1. In3Al2P3As2 (Imm2), +1% biaxial strain in the (001) plane: HSE06 calculated smallest direct gap 1.573 eV, E(ε) − E(0) 1.573 meV atom⁻¹, average in-plane stress (tensile positive) 1.020 GPa
2. Mg3Zn4Te7 (R3m, No. 160): r2SCAN (remark: without LO-TO splitting) highest-frequency Γ mode without LO–TO splitting 295 cm-1
3. Na2PdF6 (P-3m1, No. 164): PBEsol minimum optical phonon frequency ω_min at the Γ point (imaginary modes negative) -110.1 cm-1, orientationally averaged electronic relative permittivity εr,∞ 2.604, n∞ (orientational average) 1.614, refractive index difference ne − no -0.089
4. SrCo2P2 (P3_221, No. 154): HLE17 calculated bandgap 0.0 eV